First-principles data

## InBAl2N4 (No. 6)
DFT-PBE results
mean distance between the boron site and the 4 closest atoms: 1.712 Å

## In3BAl2N6 (No. 8)
DFT-PBE results
mean distance between the boron site and the 4 closest atoms: 1.744 Å

## InB4Sb5 (No. 8)
DFT (r2SCAN) results
mean distance between the boron site and the 4 closest atoms: 2.319 Å

## InB5P6 (Cm)
DFT (r2SCAN) results
mean distance between the boron site and the 4 closest atoms: 2.029 Å